Calculated properties

Formula & Case & Theory & Remark & Result \\
\hline
amorphous InGaZnO$_4$ generated with a cooling rate of 3 K/ps & H atom (neighbours Zn at 1.82 Å (which has 4 O), In at 1.93 Å (4 O); nearest O at 2.53 and 2.54 Å) at an O vacancy with one H 2.2 Å away (charge -1; as H on metal; the missing O was bonded to 1 In, 1 Ga and 2 Zn; the metals nearest to the vacant site are Ga at 1.7 Å, Zn at 1.8 Å, Zn at 2.3 Å, In at 2.4 Å and Zn at 2.9 Å) & DFT-r2SCAN & such values missed their lab check, which had only other elements; a learned potential made the glass; metals trap two of the electrons, and in HSE06 such forms are almost never as stable as charge +1 & C_Q (e²qQ/h) of ²H -0.030 MHz; electric-field-gradient (EFG) asymmetry η 0.82 \\
product complex of the gas-phase protolysis Ni(CH2CHCH2)Cp + H2O2 → Ni(OOH)Cp + CH3CHCH2 & singlet & ωB97M-V//ωB97X-D3(BJ) & not checked against measurements & enthalpy at 298 K with respect to the infinitely separated reactants -25.3 kJ mol⁻¹ \\
amorphous In-Ga-Zn oxide (In:Ga:Zn = 2:2:1) & Ga atom (bonded to 4 O; 3.81 Å from the defect) at interstitial H (charge +1; as a hydroxyl; nearest metals In at 2.7 Å, Zn at 2.9 Å, In at 3.0 Å, Zn at 3.0 Å and In at 3.0 Å) & DFT-r2SCAN & not checked against measurements; a learned potential made the glass; includes a lasting rearrangement of the glass; without the cell's charged background, about 0.2 eV higher per unit of positive charge; with the core hole its sign may differ & initial-state chemical shift of the Ga 1s binding energy from its mean in the defect-free film 0.09 eV; initial-state Ga 1s core-level binding energy shift relative to the same atom in the defect-free structure -0.22 eV \\
diffusion of titanium in bulk copper & - & rev-vdW-DF2 & the same calculation in r2SCAN missed its lab check & energy penalty for substitutional occupancy by Ti relative to its most stable state there 0.00 eV; ΔE(Ti_Cu–V_Cu) vs. the lowest-energy Ti configuration there 1.09 eV \\
HfF4(-111) & ligand transfer F* + Hacac → acac* + HF, which hands acac to a top Hf atom (originally bonded to 6 F), 1.78 nm² cell & r2SCAN+rVV10 & - & interatomic O-Hf distance in the activated complex (bond made by the reaction) 2.07 Å; interatomic H-F distance in the activated complex (bond made by the reaction) 1.21 Å; r(H-O) at the TS, bond broken 1.13 Å; r(F-Hf) at the TS, bond broken 2.17 Å; lower bound on the barrier's imaginary frequency along the reaction coordinate at the transition state 207 cm^-1 \\
bare (111) slab of bixbyite-phase Y$_2$O$_3$ & C atom (in C2H5S; bonded to 2 H, C and S) of reacted EtSH (split into C2H5S (on Y) and H (on O)), coverage 0.52 per nm² & HSE06 ΔSCF on r2SCAN+rVV10 geometries & its lab check passed, but had no case like this; other products may be lower & C 1s core ionization energy (relative to the vacuum level of the surface with no adsorbate, calibrated using one experimental peak) 290.22 eV \\
monoclinic HfO$_2$ & Ag substitutional on Hf, charge 0, spin 1/2, about C1 symmetry & PBEsol on HSE06 geometries & - & N↑ − N↓ summed over all Ag atoms 0.01 electrons; N↑ − N↓ summed over all Hf atoms -0.02 electrons; N↑ − N↓ summed over all O atoms 1.01 electrons \\
rearranged form of bare monoclinic ZrO2(001), after replacing 5.6 O per nm² by 2 Cl each & removal of one surface atom as ZrCl4(g), 1.07 nm² cell & r2SCAN+rVV10 & not checked against measurements; a rebuilt layer, which a real surface needn't reach; an upper bound & minimum removal energy over the sites sampled, any ligands coming from the surface 2.99 eV \\
the reaction Hf(N(CH3)2)4(NH2)* → Hf(HN(CH3)2)(N(CH3)2)3(NH)* on Hf/N-terminated HfN(100) & - & r2SCAN+rVV10//rev-vdW-DF2 & this method puts whole depositions too far uphill & energy of reaction with all species adsorbed separately 0.14 eV \\
CHF$_3$/r-SnO$_2$(110) (clean) & coverage 0.78 per nm², intact & r2SCAN+rVV10 & - & net charge of the adsorbed species by Bader partitioning 0.00 e; ΔE$_{vac}$ on adsorption -0.27 eV \\
homogeneous gas-phase addition reaction Nb((CH$_3$)$_3$CN)(N(CH$_3$)$_2$)3 + BH$_3$ → NbH(BH$_2$NC(CH$_3$)$_3$)(N(CH$_3$)$_2$)3 & - & ωB97X-D3(BJ) & a species has a lower, rearranged form & Hirshfeld charge on Nb in the product 0.75 e; Hirshfeld charge on B in the product 0.09 e \\
reaction Rh(hfac)(CO)2(g) + 3 O3(g) + 9/2 H2(g) → Rh(s) + CF3CHO(g) + CO2(g) + 3 CO(g) + 3 O2(g) + CH4(g) + H2O(g) + 3 HF(g) & hfac: hexafluoroacetylacetonate & r2SCAN+rVV10//rev-vdW-DF2 & this method missed its lab check, putting depositions too far uphill & ΔE$_{el}$ for the reaction -11.57 eV; Gibbs free energy change at 200 °C for gaseous reactants and products each at 1 bar -14.89 eV; Gibbs free energy change at 300 °C for gaseous reactants and products each at 1 bar -15.68 eV; Gibbs free energy change at 400 °C for gaseous reactants and products each at 1 bar -16.44 eV \\